ordered K<sub>0.5</sub>Na<sub>0.5</sub>GaBiSb<sub>3</sub> (010) [Pmn2<sub>1</sub>, No. 31] by r²SCAN+rVV10 -> surface energy 0.64 J/m²
Cs<sub>2</sub>MgSnTe<sub>4</sub> (100) [C2/c, No. 15] by r²SCAN+rVV10 -> surface energy 0.30 J/m²